Within ωB97M-V//r2SCAN+rVV10, the etch step *OH + *OH → *O + H2O(g) (H2O forming from OH and a neighbouring OH; once the site has reacted with 2 HF) on bare rutile TiO2(110) (1.15 nm² cell) (remark: not checked against measurements; a better way to the gas may need less; sensitive to the slab's thickness) is found to have a desorption energy of the gaseous product of 1.69 eV.
the gas-phase dissociative ionization e⁻ + HfCpH2 → HfH2⁺ + Cp + 2 e⁻ was studied in CCSD(T)//ωB97X-D3(BJ) (remark: not checked against measurements), where its thermochemical threshold energy at 0 K equals 11.87 eV.
Within PBE0-D3(BJ), gaseous W(OH)5 is found to have a shortest W-O distance (centre to ligand) of 1.851 Å, a longest W-O distance (centre to ligand) of 1.915 Å, an intrinsic atomic orbital charge on the central W of 1.90 e and a Bader charge on the central W of 2.83 e.
Within ωB97M-V/SMD//B3LYP-D4, the aqueous cleavage of the Si-P bond of SiH2(OH)-PH2 (a cluster model of phosphorus-doped silicon) by F⁻ (3 further explicit waters, etchant at 1 mol/L, associative path) (remark: this method missed its lab check) is found to have an electronic energy of the product complex relative to the separated reactants of -96.0 kJ/mol.
Within HSE06 (partly with r2SCAN force constants) + T-matrix and Boltzmann transport, Fe substituting for Al in AlAs (neutral defect with 5 unpaired electrons, concentration 1 × 10²⁰ cm⁻³) (remark: the same calculation in r2SCAN missed its lab check; leaves out scattering by the defect's spin or reorientation) is found to have a lattice thermal conductivity at 200 K of 73.2 W/(m K), a lattice thermal conductivity at 400 K of 40.8 W/(m K) and a lattice thermal conductivity at 600 K of 28.3 W/(m K).
a Si dangling bond (three Si back-bonds) near the interface of SiO₂ on Si₀.₇₅Ge₀.₂₅(001) coherently strained to Si (0.8 Å into the Si0.75Ge0.25 from interface 2, total charge 0, reaction: Si• + HF → Si-F + H) was studied in r²SCAN (remark: one path at one site in one model; the released atom ends up bonded, not free; not checked against measurements), where its forward barrier equals 1.03 eV.
Within PBEsol ΔSCF on r2SCAN+rVV10 geometries, an O atom (in CO2; bonded to C) of reacted CO2 (turned into C2H3O2 (with CH3 from the slab, on Si)) on (101)-oriented α-cristobalite SiO₂ with 4.9 × 10¹⁴ surface Si-CH₃ groups/cm² (adsorption density 0.61 nm⁻²) (remark: not checked against measurements; other products may be lower) is found to have a core-level O 1s binding-energy shift (relative to O bonded to C in gaseous CO2) of -4.40 eV.
Hydrogen interstitial at a coherent twin boundary (CTB) lying on (111) in AsB (No. 216) (rotational twin, charge state +1) was studied in HSE06 on r2SCAN geometries (remark: not checked against measurements), where its segregation energy (on the lowest site in the fault, negative if bound, from the side of the polar fault on which the guest's energy is lower) equals -0.068 eV.
Within r²SCAN, N substituting for O adjacent to an interstitial H atom in monoclinic HfO₂ (No. 14) (O site (3 × Hf, 2.04–2.14 Å), q = +2) is found to have a Bader charge of O (one atom 2.8 Å from the defect's centre) of -1.36 e, a Bader charge of O (mean over 3 atoms 3.0 Å from the defect's centre) of -1.31 e, a Bader charge of Hf (one atom 3.2 Å from the defect's centre) of 2.65 e, a Bader charge of O (one atom 3.2 Å from the defect's centre) of -1.30 e, a Bader charge of Hf (one atom 3.3 Å from the defect's centre) of 2.65 e and a Bader charge of Hf (one atom 3.6 Å from the defect's centre) of 2.65 e.
Cl_i defect in amorphous In-Ga-Zn oxide, cation ratio In:Ga:Zn = 5:1:6 (charge -1, as a chloride ion, with Cl bonded to Ga at 2.56 Å, Zn at 2.61 Å, Zn at 2.75 Å, In at 2.87 Å, In at 2.97 Å) was studied in r²SCAN (remark: a learned potential made the glass), where its highest harmonic wavenumber of the defect's atoms, with the host held equals 244 cm-1 and its Bader charge of that Cl equals -0.70 e.
Within r2SCAN+rVV10, Sr+Sn co-substituted AlN in the zinc blende structure (cation site fractions: Sr 16.7%, Sn 16.7%) (stress-free, Al₃₂Sr₈Sn₈N₄₈ SQS supercell, one configuration) is found to have a mean Bader charge of Al of 2.48 e, a mean Bader charge of Sn of 1.94 e, a mean Bader charge of Sr of 1.42 e and a mean Bader charge of N of -2.21 e.
H_i in amorphous InGaZnO₄ generated with a cooling rate of 3 K/ps (N = 168 atoms, sample 8) was studied in HSE06 (relaxed in HSE06) (remark: a learned potential made the glass; the activation energy is too high, to judge by measurements), where its long-range migration barrier from the deepest site (charge +1) equals 1.26 eV.
Within LAK on r2SCAN geometries, an In atom (bonded to 5 O; 2.89 Å from the defect) at interstitial H (charge +1; as a hydroxyl; nearest metals Zn at 2.3 Å, Zn at 2.4 Å, Ga at 2.5 Å, In at 2.9 Å and In at 2.9 Å) in In-Ga-Zn oxide (amorphous, 2:1:3 metal atomic ratio) (remark: such values missed their lab check, which had only other elements; a learned potential made the glass) is found to have a quadrupole coupling C_Q of ¹¹⁵In of 174 MHz.
Within TASK on r2SCAN geometries, SiGe:Bi (F-43m, [Bi] = 1.5×10²¹ cm⁻³, 6.25% of the Ge sublattice) (ordered alloy, neutral dopants in a periodic supercell, undoped r2SCAN lattice parameters, without SOC) (remark: not checked against measurements) is found to have a shift of the valence band edge on doping (aligned at the host's cores) of -0.052 eV, a spectral weight kept by the valence band edge of 99 %, a share of the valence band edge on Bi of 5.2 %, a shift of the conduction band edge on doping (aligned at the host's cores) of -0.225 eV, a spectral weight kept by the conduction band edge of 80 % and a share of the conduction band edge on Bi of 10 %.
Within transition-state theory on r2SCAN+rVV10, the reaction SiHCl3(g) → SiCl3* + H* (dissociative adsorption) at neighbouring atoms of two dimers in one row (bare Ge and bare Ge) on clean Si(001) 2×1 (surface cell area 2.36 nm²) (remark: this method missed its lab check on barriers; a state with two lone dangling bonds may have a lower, spin-polarized form) is found to have a log10 of the rate constant of crossing the barrier in s⁻¹ (from the adsorbed state, 800 °C) of 10.0 and a log10 of the rate constant of crossing the barrier in s⁻¹ (from the adsorbed state, 1000 °C) of 10.3.
Within r2SCAN ΔSCF on HSE06 geometries, a Ga atom (bonded to 4 As at 2.45 Å; 2.1 Å into the GaAs from the interface) in a stack of pseudomorphic Al₀.₂₅Ga₀.₇₅As layer on a GaAs(001) substrate (remark: atoms' shifts narrowly missed their lab check; one small model of the interface; the alloy is an ordered stand-in) is found to have a core-level Ga 2p binding-energy shift (relative to the mean line inside the GaAs) of 0.00 eV.
Within r²SCAN, Ag at the Σ9 (114)[1-10] symmetric tilt grain boundary in fcc Cu (one solute atom per 1.08 nm²) (remark: only its sign was checked against measurements) is found to have a Rice-Wang change in the work of separation per solute atom (negative if embrittling) (solute left where the cleavage finds it) of -0.15 eV and a change in the work of separation per area (solute left where the cleavage finds it) of -0.02 J/m².
Within ωB97M-V//ωB97X-D3(BJ), the gas-phase dissociative ionization e⁻ + Ge(OEt) → Ge⁺ + OEt + 2 e⁻ (remark: not checked against measurements; a structure keeps a stray imaginary mode) is found to have a thermochemical threshold energy at 0 K of 11.26 eV.
Sn substituting for Si in sinoite (N₂OSi₂) (μ_tot(q = -1) = 1 μB, μ_tot(q = -2) = 0 μB) was studied in HISS (remark: one charge is never the lowest (negative U)), where its mass-weighted displacement ΔQ between the charge states (-1/-2) equals 5.39 amu^½ Å and its largest displacement of an atom between the charge states (-1/-2) equals 0.81 Å.
Within harmonic transition-state theory on RPBE//rev-vdW-DF2, the CHCHO + O → CHCO + OH reaction with all species adsorbed on Mo(111) is found to have a log10 of the forward rate constant in s⁻¹ (200 °C, per site at unit coverages) of -2.1, a log10 of the forward rate constant in s⁻¹ (300 °C, per site at unit coverages) of 0.5, a log10 of the forward rate constant in s⁻¹ (400 °C, per site at unit coverages) of 2.3 and a log10 of the backward rate constant in s⁻¹ (300 °C, per site at unit coverages) of 1.8.
Within a collision-limit estimate on PBE0-D3(BJ), the gas-phase reaction AlH2(NH2) → AlH(NH2) + H (remark: not checked against measurements) is found to have a log10 of an upper bound on the high-pressure rate constant in s⁻¹ (200 °C) of -20.4, a log10 of an upper bound on the high-pressure rate constant in s⁻¹ (300 °C) of -13.9 and a log10 of an upper bound on the high-pressure rate constant in s⁻¹ (400 °C) of -9.3.
The reaction MoO2Cl2 → MoO2Cl* + Cl* at a full inhibitor layer of dichlorodimethylsilane (bound by SiMe2Cl2 → SiC2H6* + 2 Cl*; 2.0 per nm²) on clean W(110) surface (1.48 nm² periodic slab, gas held at 10 Pa) was studied in transition-state theory on rev-vdW-DF2//r2SCAN+rVV10 (remark: not checked against measurements; the inhibitors move aside, over an unknown barrier; with estimated vibrations), where its log10 of the net rate per site in s⁻¹, ignoring competing reactions (250 °C) equals 4.2, its log10 of the net rate per site in s⁻¹, ignoring competing reactions (400 °C) equals 4.0 and its log10 of the net rate per site in s⁻¹, ignoring competing reactions (550 °C) equals 3.6.
CH₃NC(CH₃)NCH₂/Rh(111) was studied in RPBE//rev-vdW-DF2 (remark: the same calculation in rev-vdW-DF2 missed its lab check), where its adsorption energy (negative if bound) equals -1.38 eV and its formation energy (against CH4(g), NH3(g) and H2(g)) equals 5.41 eV.
the reaction Ru(tmm)(CO)3* → Ru(CO)3* + tmm* on Ru(0001) precovered with 7.5 NH per nm² (1.59 nm² cell, tmm: trimethylenemethane) was studied in rev-vdW-DF2 (remark: this method missed its lab check on clean surfaces' barriers; the barrier may be too high, as the path starts above the reactants' lowest state; DFT didn't follow the whole path; the clean surface's value is doubtful; it binds differently on the clean surface), where its energy of the transition state less that on the clean surface, both relative to the gas equals 2.01 eV.
Within rev-vdW-DF2, the dissociation of adsorbed SiH₄ into adsorbed SiH₃ and H on Co/Si-terminated CoSi(100) with 20.5 preadsorbed Co atoms per nm² (1.17 nm² surface supercell) (remark: this method missed its lab check on clean surfaces' barriers; the barrier may be too low, as DFT didn't follow the whole path) is found to have an energy of the transition state relative to the gas-phase reactant of -1.69 eV.
the gas-phase dissociative ionization e⁻ + Zr(NH2)(NMe2) → Zr(NH2)⁺ + NMe2 + 2 e⁻ was studied in CCSD(T)//ωB97X-D3(BJ) (remark: not checked against measurements; a ground state's spin is unsure), where its thermochemical threshold energy at 0 K equals 10.03 eV.
Aluminum-on-calcium-site plus calcium monovacancy pair in Al₂Ca (No. 227) was studied in r²SCAN (remark: not checked against measurements), where its migration volume equals 5.1 Å³, its Vineyard attempt frequency equals 1.6 THz and its magnitude of the saddle's imaginary frequency equals 2.1 THz.
Within HSE06 on r2SCAN geometries, an In atom (bonded to 5 O; 3.59 Å from the defect) at an O vacancy holding one H (charge +1; as H on metal; the missing O was bonded to 3 In; nearest metals In at 1.9 Å, In at 2.2 Å, In at 2.8 Å, In at 3.3 Å and In at 3.6 Å) in In-Ga-Zn oxide (amorphous, 10:1:1 metal atomic ratio) (remark: such values missed their lab check, which had only other elements; a learned potential made the glass) is found to have a quadrupole coupling C_Q of ¹¹⁵In of 168 MHz.
An O atom (bonded to 3 Ga; 2.96 Å from the defect) at an O vacancy (charge 0; the missing O was bonded to 3 Ga; nearest metals Ga at 1.5 Å, Ga at 1.7 Å, Ga at 2.0 Å, Ga at 2.8 Å and Ga at 3.1 Å) in amorphous Ga₂O₃ (a-Ga₂O₃) was studied in LAK on r2SCAN geometries (remark: such values missed their lab check; a learned potential made the glass), where its quadrupole coupling C_Q of ¹⁷O equals 4.91 MHz.
Within r²SCAN, interstitial Co in amorphous GeSe₂ (electron chemical potential at midgap) (remark: not checked against measurements; a learned potential made the glass; the guest binds to a flaw of the glass in some cells) is found to have a most stable charge state of 0.00 e.
the gas-phase reaction TiCl3(NHiPr) → TiCl3(NH2) + propene was studied in ωB97M-V//PBE0-D3(BJ) (remark: not checked against measurements), where its reaction enthalpy at 298 K equals 84.6 kJ/mol, its Gibbs energy of reaction at 298 K and 1 bar equals 27 kJ/mol, its Gibbs energy of reaction at 500 K and 1 bar equals -14 kJ/mol and its Gibbs energy of reaction at 700 K and 1 bar equals -56 kJ/mol.
Within unimolecular rate theory on r2SCAN-D4//PBE0-D3(BJ), gaseous Al(C2H5)2(CH3O) (10 Pa in 100 Pa N₂) (remark: the same calculation in ωB97M-V missed its lab check on main-group rates) is found to have a log10 of the total one-step unimolecular decomposition rate in s⁻¹ (100 °C) of -6.3, a log10 of the total one-step unimolecular decomposition rate in s⁻¹ (200 °C) of -2.3, a log10 of the total one-step unimolecular decomposition rate in s⁻¹ (300 °C) of 0.3, a log10 of the total one-step unimolecular decomposition rate in s⁻¹ (400 °C) of 2.2 and a temperature at which the total one-step unimolecular decomposition rate reaches 0.01 s⁻¹ of 210 °C.